Calculated properties

gaseous PO2H, name: hydridodioxophosphorus by G0W0@ωB97X-D3(BJ)//ωB97X-D3(BJ) -> ionisation energy of occupied level 1, counted from the highest, degenerate levels grouped 13.0 eV, ionisation energy of occupied level 2, counted from the highest, degenerate levels grouped 13.2 eV, ionisation energy of occupied level 3, counted from the highest, degenerate levels grouped 15.3 eV, ionisation energy of occupied level 4, counted from the highest, degenerate levels grouped 15.5 eV, ionisation energy of occupied level 5, counted from the highest, degenerate levels grouped 16.5 eV